DFT results

Ba₆Ni₅O₁₅ (barium nickel oxide) (R32, no. 155), under an applied pressure of 6 GPa | BEEF-vdW | volume: 13.7 Å³ per atom